DFT results

Ca4Ga2Sn5 [P2/m] by DFT-r2SCAN => free-carrier plasma energy without interband screening 4.76 eV, lowest bare plasma energy over all polarisations 2.94 eV, lowest plasmon energy ħω_pl 13.14 eV, −ε′/ε″ (633 nm) 0.66, total solar absorptance of an opaque surface 29 %, visible light transmittance of a 10 nm film 24 %
Cu2BaSb2 [C2/m, no. 12] by DFT-r2SCAN => free-carrier plasma energy without interband screening 3.73 eV, lowest bare plasma energy over all polarisations 2.35 eV, lowest plasmon energy ħω_pl 12.18 eV, total solar absorptance of an opaque surface 52 %, visible light transmittance of a 10 nm film 34 %, width of the photon-energy range with hyperbolic dispersion 0.07 eV
Ba2NiSn3 [Fmmm] by DFT-r2SCAN => free-carrier plasma energy without interband screening 2.57 eV, lowest bare plasma energy over all polarisations 1.37 eV, lowest plasmon energy ħω_pl 10.41 eV, total solar absorptance of an opaque surface 56 %, visible light transmittance of a 10 nm film 37 %, width of the photon-energy range with hyperbolic dispersion 0.00 eV
Y3Mg3CuAgGa [P-6] by DFT-r2SCAN => free-carrier plasma energy without interband screening 3.05 eV, lowest bare plasma energy over all polarisations 2.62 eV, lowest plasmon energy ħω_pl 12.26 eV, −ε′/ε″ (633 nm) 0.45, total solar absorptance of an opaque surface 36 %, visible light transmittance of a 10 nm film 27 %
HfRu2Al10 [Cmcm] by DFT-r2SCAN => free-carrier plasma energy without interband screening 1.96 eV, lowest bare plasma energy over all polarisations 1.85 eV, lowest plasmon energy ħω_pl 17.97 eV, total solar absorptance of an opaque surface 43 %, visible light transmittance of a 10 nm film 18 %, width of the photon-energy range with hyperbolic dispersion 0.00 eV
CaAu7In2Si2 [C2/m] by DFT-r2SCAN => free-carrier plasma energy without interband screening 4.63 eV, lowest bare plasma energy over all polarisations 4.08 eV, lowest plasmon energy ħω_pl 10.57 eV, −ε′/ε″ (633 nm) 0.57, total solar absorptance of an opaque surface 35 %, visible light transmittance of a 10 nm film 26 %
Ga4Au3Ba [P4/mmm, no. 123] by DFT-r2SCAN => free-carrier plasma energy without interband screening 5.63 eV, lowest bare plasma energy over all polarisations 3.83 eV, lowest plasmon energy ħω_pl 11.91 eV, −ε′/ε″ (633 nm) 0.80, total solar absorptance of an opaque surface 31 %, visible light transmittance of a 10 nm film 23 %
Fe5YB2 [Immm, no. 71] by DFT-r2SCAN => free-carrier plasma energy without interband screening 4.10 eV, lowest bare plasma energy over all polarisations 3.71 eV, lowest plasmon energy ħω_pl 18.12 eV, −ε′/ε″ (633 nm) 0.03, total solar absorptance of an opaque surface 41 %, visible light transmittance of a 10 nm film 21 %